Calculated properties

r2SCAN meta-GGA run on rock-salt SnAs (remark: without LO-TO splitting) finished: highest phonon wavenumber at q = 0 (without LO–TO splitting) = 82 cm^-1
r²SCAN+rVV10 run on Sb4Te3 (space group R-3m) finished: √⟨u_c²⟩ of Sb at 298 K = 0.141 Å, r.m.s. amplitude of thermal vibration of Sb transverse to the c-axis at T = 298 K = 0.108 Å, √⟨u_c²⟩ of Te at 298 K = 0.119 Å, r.m.s. amplitude of thermal vibration of Te transverse to the c-axis at T = 298 K = 0.100 Å
r2SCAN meta-GGA run on Ca2 S1 Se1 (space group R-3m, no. 166) finished: mean static relative permittivity ε_s = 11.2, average polar optical phonon energy ħω_po = 38 meV, mean phonon frequency = 22 meV
r²SCAN+U run on F4 Fe1 Sr1 (space group I4/mcm, no. 140) finished: √⟨u_c²⟩ of Sr at 298 K = 0.098 Å, r.m.s. amplitude of thermal vibration of Sr transverse to the c-axis at T = 298 K = 0.091 Å, √⟨u_c²⟩ of Fe at 298 K = 0.084 Å, r.m.s. amplitude of thermal vibration of Fe transverse to the c-axis at T = 298 K = 0.136 Å, √⟨u_c²⟩ of F at 298 K = 0.134 Å, r.m.s. amplitude of thermal vibration of F transverse to the c-axis at T = 298 K = 0.134 Å
r2SCAN meta-GGA run on P4 Th3 (space group I-43d, no. 220) finished: strongest IR peak position = 211 cm^-1, band strength A of the most intense IR absorption = 3867 km/mol, total IR intensity = 6997 km/mol, highest LO frequency of the IR-active modes = 292 cm^-1
r²SCAN+SOC run on Ag2 Cd1 Ge1 S4 (space group Pna21, no. 33), p-type conduction (remark: The undoped crystal's own electrons and holes change the coefficient by 10 μV/K or more up to 10¹⁸ per cm³ at 900 K, and the second set's often at heavier doping and lower temperature too. Those values hang on the gap, and on giving electrons and holes the same relaxation time. r2SCAN usually makes a gap too narrow. HSE06 gives these bands a gap of 2.00 eV) finished: maximum power factor divided by relaxation time at 300 K = 9.6 ×10¹⁰ W/(m K² s), maximum power factor divided by relaxation time at 600 K = 20 ×10¹⁰ W/(m K² s), maximum power factor divided by relaxation time at 900 K = 25 ×10¹⁰ W/(m K² s)
HSE06+SOC run on Cd1 Li2 S4 Si1 (space group Pmn21, no. 31), p-type conduction finished: Seebeck coefficient at 600 K and a carrier concentration of 1e+18 cm⁻³ = 699 μV K⁻¹, Seebeck coefficient at 600 K and a carrier concentration of 1e+19 cm⁻³ = 501 μV K⁻¹, Seebeck coefficient at 600 K and a carrier concentration of 1e+20 cm⁻³ = 304 μV K⁻¹, Seebeck coefficient at 600 K and a carrier concentration of 1e+21 cm⁻³ = 121 μV K⁻¹
r²SCAN+U run on Ba2FeO4 (space group P21/c) (remark: without LO-TO splitting) finished: highest phonon wavenumber at q = 0 (without LO–TO splitting) = 700 cm^-1